Computed values

Compound & Space group & System & Method & Result \\
\hline
Pr$_{2}$Ti$_{2}$O$_{5}$S$_{2}$ & I4/mmm & - & MACE-MPA-0 (machine-learned potential) & volume 16.2 Å³/atom \\
Li2MgZnN2 & R3m & +4.5% shear strain between [11-20] and [1-100] & DFT (PBEsol) & energy relative to the unstrained cell 5.423 meV/atom; shear stress 3.913 GPa \\